Simulation summary

We ran DFT-PBEsol on In₄Al₃P₆As (R3m) and found that its min. optical phonon freq. at Γ (imag. as negative) is 33.50 cm⁻¹. We ran PBEsol+D3(BJ) on zinc-blende ZnS (F-43m) (-2% uniaxial strain along [001]) and found that its theoretical band gap is 2.15 eV. When unstrained ZnS (zincblende, F-43m) is measured, the band gap is 3.66 eV (300 K).